DFT results

compound	space group	method	calculated bandgap [eV]
Mg₂SSe	R3̄m	evGW0@r2SCAN	3.62